Calculations on Ga2 In1 O6 Sc1 (R3) ((0001) biaxial strain, ε = +1.5%) with PET-MAD-S 1.6 (machine-learned potential) yield an energy relative to the unstrained cell of 5.978 meV/atom and a mean in-plane stress, positive in tension of 5.896 GPa.

With revPBE+D3(BJ), we obtain for CsPbI2Br perovskite (P4/mmm) a formation energy of -1.61 eV/atom.

With SevenNet-l3i5 (machine-learned potential), we obtain for Mg1 Pb1 Se1 Te1 (R3m) a lowest optical phonon at the zone centre (negative if imaginary) of 49.83 cm⁻¹.

Calculations on Ge1 Si2 (P-3m1) with LDA yield a lowest optical phonon at the zone centre (negative if imaginary) of 74.64 cm⁻¹.

With PBEsol, we obtain for ordered AlP0.25Sb0.75 (Pmm2) a lowest optical phonon at the zone centre (negative if imaginary) of 56.60 cm⁻¹.

Calculations on ordered Sn0.5Ge0.5 (Imm2) ((001) biaxial strain, ε = +1%) with revTPSS yield a density of states within about 0.2 eV of the Fermi level of 0.058 states/eV per atom.

Calculations on Al2 Ga1 Ni2 Pt1 (Cmmm) with PBE yield a lattice constant a of 4.209 Å, a lattice constant b of 12.42 Å, a lattice constant c of 3.033 Å, a density of 9.133 g/cm³ and a mean distance to the nearest neighbour of 2.522 Å.

Calculations on As1 In3 P2 (I-4m2) with r2SCAN+D4 yield a hole mass (harmonic mean over directions) of 0.127 m_e, a shear modulus (Hill average) of 32.48 GPa, a Young's modulus (Hill average) of 83.78 GPa, an elastic constant C11 of 117.3 GPa and an elastic constant C12 of 29.75 GPa.